First-principles data

hydroxylated (101) face of α-cristobalite SiO2 with 4.9 OH nm⁻² present as single silanols, band of the antisymmetric Si-O stretch of O bonded to two Si (one mode per cell) at the reacting site before the step O-SiMe3* + AlCl3 → O-AlCl2* + SiMe3Cl (earlier: SiMe3(NMe2) binds at O-H and loses NMe2 as HNMe2), 1.6 nm² cell | r2SCAN+rVV10 (remark: not checked against measurements) | IR band intensity per simulation cell (electric field along the surface normal) 410 km/mol